Calculated properties

DFT-HSE06 run on monoclinic hafnium oxide (P21/c), scandium–nitrogen defect pair (ScHf–NO), charge +1, spin 1/2, on the O site with 3 Hf at a mean 2.08 Å, about C1 symmetry, nucleus: O with 1 N at 1.39 Å, 2 Hf at 2.25 to 2.26 Å and 1 Sc at 2.26 Å, 1.39 Å from the atom with the most spin finished: isotropic part of the ¹⁷O hyperfine tensor = -12.1 MHz, electron–nuclear dipolar coupling constant T for ¹⁷O (A∥ = A_iso + 2T) = -20.9 MHz, ¹⁷O NQCC = -11.8 MHz, nuclear quadrupole coupling asymmetry η = 0.55, spin-up minus spin-down electron count in the atom's Voronoi cell = 0.112 electrons, Ns↑ − Ns↓ in the atom's PAW sphere = 0.002 electrons
r²SCAN on HSE06 geometries run on MgO (magnesium oxide), vacancy–titanium defect pair (VMg–TiMg), charge -1, spin 1/2, about Cs symmetry, nucleus: O with 1 Ti at 2.10 Å and 5 Mg at 2.11 to 2.12 Å, 2.1 Å from the atom with the most spin, mean of 2 alike (remark: in a test radical the isotropic part was over 25% off the all-electron value) finished: isotropic part of the ¹⁷O hyperfine tensor = -2.89 MHz, electron–nuclear dipolar coupling constant T for ¹⁷O (A∥ = A_iso + 2T) = -3.91 MHz
r²SCAN on HSE06 geometries run on m-zirconia, vacancy–chlorine defect pair (VO–ClO), charge +2, spin 1/2, on the O site with 3 Zr at a mean 2.09 Å and the O site with 3 Zr at a mean 2.09 Å, about C1 symmetry, nucleus: O with 3 Zr at 2.10 to 2.14 Å, 4.71 Å from the atom with the most spin (remark: in a test radical the isotropic part was over 25% off the all-electron value) finished: isotropic part of the ¹⁷O hyperfine tensor = -7.89 MHz, electron–nuclear dipolar coupling constant T for ¹⁷O (A∥ = A_iso + 2T) = -3.56 MHz
DFT-HSE06 run on ordered Hf0.5Zr0.5O2 (Pc), yttrium–aluminum defect pair (YHf–AlHf), polar orthorhombic phase, Hf and Zr in alternate (001) planes, charge -1, spin 1/2, about C1 symmetry, nucleus: O with 1 Al at 1.90 Å, 1 Zr at 2.33 Å and 1 Y at 2.56 Å, with the most spin (remark: this charge is never the stable one) finished: isotropic part of the ¹⁷O hyperfine tensor = -50.7 MHz, electron–nuclear dipolar coupling constant T for ¹⁷O (A∥ = A_iso + 2T) = -110 MHz, ¹⁷O NQCC = -11.8 MHz, nuclear quadrupole coupling asymmetry η = 0.45, spin-up minus spin-down electron count in the atom's Voronoi cell = 0.721 electrons, Ns↑ − Ns↓ in the atom's PAW sphere = 0.012 electrons
PBEsol on HSE06 geometries run on α-alumina (R-3c), zinc–germanium defect pair (ZnAl–GeAl), charge -1, spin 1/2, about C3 symmetry, nucleus: O with 3 Al at 1.82 to 1.93 Å and 1 Ge at 2.07 Å, 2.07 Å from the atom with the most spin, mean of 3 alike (remark: this charge is never the stable one) finished: isotropic part of the ¹⁷O hyperfine tensor = -117 MHz, electron–nuclear dipolar coupling constant T for ¹⁷O (A∥ = A_iso + 2T) = -17.7 MHz, ¹⁷O NQCC = 2.26 MHz, spin-up minus spin-down electron count in the atom's Voronoi cell = 0.115 electrons